DFT results

ωB97M-V//ωB97X-D3(BJ) gives the gas-phase dissociative ionization e⁻ + GeH2(py) → GeH(py)⁺ + H + 2 e⁻ (py: pyridine) (remark: not checked against measurements) a thermochemical onset at 0 K of 8.67 eV.
ωB97M-V/SMD//B3LYP-D4 gives the second transition state in the aqueous cleavage of the Si-O bond of Si(OSiH3)2F-OSiH3 (a cluster model of SiO2) by F⁻ with NH4⁺ (3 further explicit waters, etchant at 1 mol/L, its parts already together, associative path; at this point: Si-O forms) a WBI of the Si–O bond to the leaving group of 0.58, a q<sub>IAO</sub>(central Si) of 1.92 e, a partial charge on the leaving oxygen from intrinsic atomic orbital analysis of -1.01 e and a WBI of the forming Si–O bond of 0.06.
transition-state theory on r²SCAN+rVV10 gives (cyclopentadienyl)tris(dimethylamido)hafnium adsorbed on a full inhibitor layer of 1,3-dimethylimidazol-2-ylidene (bound by IMe + H* → C5H9N2*; 0.7 per nm²) on amorphous SiO<sub>2</sub> surface with an OH density of 4.1 nm⁻² (10 Pa gas pressure, 1.45 nm² cell) (remark: not checked against measurements; one patch of a glass that a learned potential made; the slab has a lower form; with estimated vibrations) a log10 θ<sub>eq</sub> of the intact molecule at 250 °C, neglecting reactions of -9.7.
r²SCAN+rVV10 predicts that a freestanding (110)-oriented rutile TiO<sub>2</sub> (P42/mnm) film 3 cation layers thick (adsorbate-free) (remark: not checked against measurements) has an average bond length in cation layer 1 from the surface (averaged over both surfaces) of 1.921 Å and an average bond length in cation layer 2 from the surface (averaged over both surfaces) of 1.942 Å.